Simulation summary

We ran DFT-LDA on SnPbTi2O6 (space group I4mm, no. 107) (remark: doubtful: it includes the strain energy of another functional's geometry) and found that its excess enthalpy over a mechanical mixture of P4mm PbTiO3 and P4mm SnTiO3 is -0.183 meV/atom.